DFT results

C15 NaPt2 in Fd-3m
functional: r2SCAN
bulk elastic modulus: 131 GPa

Ti2TaNbW4 in P2/m
functional: PBEsol
bulk elastic modulus: 230 GPa

BiGaPSb in Pmm2
functional: PET-OMAD-S (machine-learned potential)
bulk elastic modulus: 42 GPa

GaAlSb2 in P-4m2
functional: PET-OMAD-S+D3(BJ) (machine-learned potential)
bulk elastic modulus: 55 GPa